Calculated properties

Calculations on the band of the bend of NH bonded to two Hf and Si (mixed with the Si-N stretch of NH bonded to two Hf and Si; rock of CH3 bonded to Si; the lower in wavenumber of 2 such; 2 modes per cell) at the reacting site after the step N-H* + SiMe3(NMe2) → N-SiMe3* + HNMe2 on aminated monoclinic HfO2(001), with 3.8 bridging NH2 and 3.8 bridging OH per nm² (1.1 nm² cell) with rev-vdW-DF2 (remark: not checked against measurements; the product may have lower forms) yield a per-cell infrared absorption intensity for light polarized normal to the surface of 20 km/mol.
With rev-vdW-DF2, we obtain for the band of the antisymmetric C-H stretch of CH3 bonded to Si (the higher in wavenumber of 2 such; 3 modes per cell) at the reacting site after the step O-H* + O-SiMe2(NMe2)* → (O)2SiMe2* + HNMe2 (earlier: SiMe2(NMe2)2 binds at O-H and loses NMe2 as HNMe2) on amorphous InGaZnO4 slab bearing 6.9 OH per square nanometer of surface (1.2 nm² cell) (remark: not checked against measurements; one small patch, and a learned potential made the glass; the product may have lower forms) a per-cell infrared absorption intensity for light polarized normal to the surface of 1.3 km/mol.
With r2SCAN+rVV10, we obtain for the band of the umbrella of CH3 bonded to Al (one mode per cell) at the reacting site after the step AlMe3 → AlMe2* + Me* on Ru(0001) + 1/4 ML O (hcp hollows, 2×2) (1.0 nm² cell) (remark: not checked against measurements; the product may have lower forms) a per-cell infrared absorption intensity for light polarized normal to the surface of 4.9 km/mol.
With DFT (PBEsol), we obtain for the band of the rock of CH3 bonded to In (the 3rd highest in wavenumber of 3 such; 2 modes per cell) at the reacting site after the step InMe3 → InMe2* + Me* on bare Rh(111) (1.0 nm² cell) (remark: not checked against measurements; the product may have lower forms) a per-cell infrared absorption intensity for light polarized normal to the surface of 1.1 km/mol.
Calculations on the band of the antisymmetric C-H stretch of CH2 bonded to two C (one mode per cell) at the reacting site before the step O-Ru(EtCp)* + N2H4 → O-Ru(NHNH2)* + EtCpH (earlier: Ru(EtCp)(dmpd) binds at O-H and loses dmpd as Hdmpd; dmpd = 2,4-dimethylpentadienyl) on low-cristobalite SiO2(101) (single-silanol coverage: 4.9 nm⁻²) (1.6 nm² cell) with DFT (PBEsol) (remark: not checked against measurements; another conformer than in r2SCAN+rVV10; rough, from few k-points) yield a sum of the two in-plane components of the infrared intensity per cell of 4.2 km/mol.
With r2SCAN+rVV10, we obtain for the band of the wag of NH2 bonded to Ge (mixed with the Ge-N stretch of NH2 bonded to Ge; one mode per cell) at the reacting site after the step NH3(g) → NH2* + H* (at the two atoms of one dimer (bare Ge and bare Ge)) on otherwise H-covered Si(001)-2×1 (2.4 nm² cell) (remark: not checked against measurements; the product may have lower forms) a per-cell infrared absorption intensity for light polarized normal to the surface of 62 km/mol.
With r2SCAN+rVV10, we obtain for the band of the Zr-O stretch of OH bonded to two Zr (mixed with the bend of OH bonded to two Zr; one mode per cell) at the reacting site after the step O-H* + MoO2Cl2 → O-MoO2Cl* + HCl on hydroxylated monoclinic ZrO2(001) slab carrying 7.5 bridging OH groups per square nanometer (1.1 nm² cell) (remark: not checked against measurements; the product may have lower forms; less sure, as it couples to atoms that were held) a per-cell infrared absorption intensity for light polarized normal to the surface of 0.4 km/mol.
With r2SCAN+rVV10, we obtain for the band of the O-H stretch of hydrogen-bonded OH bonded to Si (2 modes per cell) at the reacting site after the step O-H* + MoO2Cl2 → O-MoO2Cl* + HCl on Si0.5Ge0.5(100) decorated with OH on each dimer's Si atom and H on its Ge atom, zigzag along the row (1.2 nm² cell) (remark: not checked against measurements; one random arrangement of the alloy; the product may have lower forms) a per-cell infrared absorption intensity for light polarized normal to the surface of 41 km/mol.
Calculations on the band of the Mo-Cl stretch of Cl bonded to Mo (mixed with the La-O stretch of O bonded to La and Mo; one mode per cell) at the reacting site after the step MoO2Cl2 → MoO2Cl* + Cl* on bare hexagonal La2O3(0001) (1.2 nm² cell) with DFT (PBEsol) (remark: not checked against measurements; the product may have lower forms) yield a per-cell infrared absorption intensity for light polarized normal to the surface of 0.1 km/mol.
Calculations on the band of the antisymmetric N-H stretch of NH2 bonded to Si (one mode per cell) at the reacting site after the step N-H* + HfBr4 → N-HfBr3* + HBr on β-Si3N4(0001) with 6.0 NH2/nm² and 6.0 NH/nm² (1.5 nm² cell) with DFT (PBEsol) (remark: not checked against measurements; the product may have lower forms) yield a per-cell infrared absorption intensity for light polarized normal to the surface of 3.8 km/mol.
Calculations on the band of the antisymmetric C-H stretch of CH3 bonded to Si (the lower in wavenumber of 2 such; 2 modes per cell) at the reacting site after the step O-H* + O-SiMe2(NMe2)* → (O)2SiMe2* + HNMe2 (earlier: SiMe2(NMe2)2 binds at O-H and loses NMe2 as HNMe2) on α-Al2O3(0001) (hydroxylated, bridging OH: 15.3 nm⁻²) (1.4 nm² cell) with r2SCAN+rVV10 (remark: not checked against measurements; the product may have lower forms) yield a per-cell infrared absorption intensity for light polarized normal to the surface of 11 km/mol.
With r2SCAN+rVV10, we obtain for the band of the rock of CH3 bonded to N (the 2nd highest in wavenumber of 4 such; 3 modes per cell) at the reacting site after the step C-H* + Hf(NMe2)4 → C-Hf(NMe2)3* + HNMe2 on diamond(111) with each topmost C atom bonded to one H atom (0.9 nm² cell) (remark: not checked against measurements; the product may have lower forms) a per-cell infrared absorption intensity for light polarized normal to the surface of 9.7 km/mol.
Calculations on the band of the antisymmetric Si-C stretch of CH3 bonded to Si (mixed with the rock of CH3 bonded to Si; 2 modes per cell) at the reacting site after the step SiMe3(NMe2) → SiMe3* + NMe2* on clean Al(111) (1.1 nm² cell) with DFT (PBEsol) (remark: not checked against measurements; the product may have lower forms) yield a per-cell infrared absorption intensity for light polarized normal to the surface of 0.0 km/mol.
With r2SCAN+rVV10, we obtain for the band of the antisymmetric Al-N stretch of N bonded to three Al and Hf (mixed with the Hf-N stretch of N bonded to three Al and Hf; the highest in wavenumber of 3 such; one mode per cell) at the reacting site after the step Hf(NMe2)4 → Hf(NMe2)3* + NMe2* on uncovered AlN(10-10) (0.9 nm² cell) (remark: not checked against measurements; the product may have lower forms) a per-cell infrared absorption intensity for light polarized normal to the surface of 43 km/mol.
Calculations on the band of the symmetric C-H stretch of CH3 bonded to Si (3 modes per cell) at the reacting site after the step SiMe3(NMe2) → SiMe3* + NMe2* on clean (100) face of germanium with p(2×2)-ordered buckled dimers (1.3 nm² cell) with DFT (PBEsol) (remark: not checked against measurements; the product may have lower forms) yield a per-cell infrared absorption intensity for light polarized normal to the surface of 3.5 km/mol.
With r2SCAN+rVV10, we obtain for the band of the rock of CH2 bonded to C and Ir (mixed with the rock of CH3 bonded to C; 2 modes per cell) at the reacting site after the step ZnEt* → Zn* + Et* (earlier: ZnEt2 dissociates at its bond to Et) on clean Ir(111) (1.0 nm² cell) (remark: not checked against measurements; noisy force constants; the product may have lower forms) a per-cell infrared absorption intensity for light polarized normal to the surface of 0.0 km/mol.